DFT results

HSE06 run on Al on Ga's site with added F near the interface of amorphous HfO2 on amorphous InGaZnO4, 2.9 Å into the amorphous InGaZnO4 from interface 1 (remark: one site in one model; its depth differs with its charge; not checked against measurements) finished: Eb (positive if bound) vs. interstitial F 5.0 Å into amorphous InGaZnO4, EF at the conduction band minimum of amorphous InGaZnO4 = 0.35 eV